Simulation summary

DFT-LDA gives the (100) surface of Ga2Al3Sb5 (I-4m2) (8.7 Å film) an electron affinity of 4.2 eV.

HSE06 hybrid DFT predicts that the (110) facet of Cd2Rb2SSe2 (C2/m, No. 12) (slab thickness = 8.1 Å) has an electron affinity of 2.0 eV.

DFT (PBEsol) gives the (010) surface of KAsF6 (C2/m) (15.4 Å film) an electron affinity of 4.1 eV.

HSE06 hybrid DFT gives the (100) facet of Tl2CaBr4 (C2/m, No. 12) (slab thickness = 12.2 Å) an electron affinity of 2.5 eV.

r2SCAN+rVV10 gives the (10-10) facet of Cs3F2Cl (P-3m1, No. 164) (slab thickness = 3.8 Å) an electron affinity of 0.5 eV.

MS1 gives the (001) facet of VZnO3 (P-1, No. 2) (slab thickness = 5.0 Å) an electron affinity of 4.1 eV.

r2SCAN meta-GGA predicts that a sheet of HfPt2S3Se3 (remark: doubtful) has an electron affinity of 4.9 eV.

rVV10 predicts that a sheet of Bi2Sb3GaTe9 (Cm, No. 8) (thickness of 2 layers) (remark: doubtful) has an electron affinity of 5.0 eV.

HSE06 hybrid DFT predicts that the (100) surface of Pb6S5Te (C2/m) (10.4 Å film) has an electron affinity of 3.0 eV.

r2SCAN meta-GGA gives the (110) facet of Hg2SSe (I-42d, No. 122) (slab thickness = 6.4 Å) an electron affinity of 4.6 eV.

DFT-LDA gives the (11-20) surface of YTlGeBr6 (P312) (14.4 Å film) an electron affinity of 3.5 eV.

HSE06 hybrid DFT gives the (010) surface of FeBi2SnO6 (P21/c) (12.0 Å film) an electron affinity of 2.9 eV.

r2SCAN+D4 gives the (11-20) facet of Hg2Cd2MgTe5 (R3m, No. 160) (slab thickness = 4.6 Å) an electron affinity of 3.4 eV.

DFT (PBEsol) predicts that the (001) facet of GaKH2 (Cmcm, No. 63) (slab thickness = 13.5 Å) has an electron affinity of 2.6 eV.

r2SCAN meta-GGA predicts that the (100) facet of PoGa2Se4 (I4/m, No. 87) (slab thickness = 7.5 Å) has an electron affinity of 4.2 eV.

DFT (PBEsol) gives the (100) facet of ZnMg3O4 (Imm2, No. 44) (slab thickness = 5.2 Å) an electron affinity of 2.9 eV.